| Crystal | System | Theory | Breaking Mo–Cl bond length [angstrom] | Breaking-bond Mo-Cl MBO | Breaking Si–F bond length [angstrom] | Breaking-bond Si-F MBO | Mo-F distance (forming bond) [angstrom] | Mayer bond order of the developing molybdenum–fluorine bond |
|---|---|---|---|---|---|---|---|---|
| first-order saddle point on the gas-phase potential energy surface for MoOCl₄ + SiF(OSiH₃)₃ → MoOCl₃F + SiCl(OSiH₃)₃ | singlet path; second reactant: a molecular model of a fluoride; surface modeled: silica | ωB97X-D3(BJ) | 2.56 | 0.58 | 2.01 | 0.40 | 2.08 | 0.38 |